DFT results

| compound | symmetry | case | method | remark | result |
|---|---|---|---|---|---|
| VCu₂LiSe₄ | P4̄2m | - | PET-OMAD-S (machine-learned potential) | - | wavenumber of the lowest-lying optical phonon at the Brillouin zone centre (negative if imaginary) 71.26 cm⁻¹ |
| Nb₂Ta | Cmmm | - | PBEsol | - | wavenumber of the lowest-lying optical phonon at the Brillouin zone centre (negative if imaginary) 98.04 cm⁻¹ |
| inverse Heusler SnRuMn₂ | F4̄3m | -0.5% equibiaxial strain in (111) | PBEsol | doubtful | wavenumber of the lowest-lying optical phonon at the Brillouin zone centre (negative if imaginary) 204.4 cm⁻¹ |
| AlCuNiZr | P6₃mc | - | PET-OMat-S (machine-learned potential) | - | wavenumber of the lowest-lying optical phonon at the Brillouin zone centre (negative if imaginary) 116.7 cm⁻¹ |
| ScMo5 | C2/m | -1.5% biaxial strain in the (001) plane | SevenNet-0 (machine-learned potential) | - | wavenumber of the lowest-lying optical phonon at the Brillouin zone centre (negative if imaginary) 68.08 cm⁻¹ |
| Ti4Cr | I4/m | - | CHGNet 0.3.0 (machine-learned potential) | - | wavenumber of the lowest-lying optical phonon at the Brillouin zone centre (negative if imaginary) 94.57 cm⁻¹ |
| Ru₅TaSi₄ | P4/mmm | under an applied pressure of 2 GPa | r²SCAN | - | wavenumber of the lowest-lying optical phonon at the Brillouin zone centre (negative if imaginary) 27.39 cm⁻¹ |
| Ga₂AgS₃I | Cm | - | LDA | - | wavenumber of the lowest-lying optical phonon at the Brillouin zone centre (negative if imaginary) 26.66 cm⁻¹ |
| SeOF₂ (seleninyl fluoride) | P2₁/m | under an applied pressure of 2 GPa | HSE06+D3 | - | wavenumber of the lowest-lying optical phonon at the Brillouin zone centre (negative if imaginary) 67.70 cm⁻¹ |
| Rh₂MoZr₃ | P4/mmm | - | PBEsol | - | wavenumber of the lowest-lying optical phonon at the Brillouin zone centre (negative if imaginary) 72.46 cm⁻¹; basal-plane resistivity due to electron-phonon scattering at 300 K 23.11 μΩ·cm; ρ_ph(300 K) along c 29.06 μΩ·cm; electron-phonon interaction constant lambda 0.469; mean free path l_e of conduction electrons at 300 K 6.215 nm |
| CuNiRu₂ | R3̄m | - | r²SCAN | - | wavenumber of the lowest-lying optical phonon at the Brillouin zone centre (negative if imaginary) 87.88 cm⁻¹ |
| AgCuBeGeS₄ | I4̄ | - | r²SCAN | - | wavenumber of the lowest-lying optical phonon at the Brillouin zone centre (negative if imaginary) 67.95 cm⁻¹ |
| ordered Ag₂LiIn₀.₅Ga₀.₅ | P4/mmm | - | PET-OMat-S (machine-learned potential) | - | wavenumber of the lowest-lying optical phonon at the Brillouin zone centre (negative if imaginary) 41.91 cm⁻¹ |
| AlPt₃ | Fm3̄m | fixed Cu₃Al cell | r²SCAN | - | wavenumber of the lowest-lying optical phonon at the Brillouin zone centre (negative if imaginary) 163.5 cm⁻¹ |
| Hg3PI3 | Pm | - | HSE06 | - | wavenumber of the lowest-lying optical phonon at the Brillouin zone centre (negative if imaginary) 17.86 cm⁻¹ |
| Ga₂Ru₂LuB | P4/mmm | - | SevenNet-l3i5 (machine-learned potential) | - | wavenumber of the lowest-lying optical phonon at the Brillouin zone centre (negative if imaginary) -43.76 cm⁻¹ |